First-principles data

Crystal; Case; Theory; Remark; Cartesian force constant between the bond's two atoms (along the bond) [eV/Å²]
AlN(101̄0) with NH₂ and H coadsorbed one per site on all first-layer Al and N atoms respectively; band of the N-H stretch of hydrogen-bonded NH bonded to Al and Hf (one mode per cell) at the reacting site after the step N-H* + HfCl4 → N-HfCl3* + HCl, 0.9 nm² surface cell; r2SCAN+rVV10; "noisy force constants; the product may have lower forms"; 34.5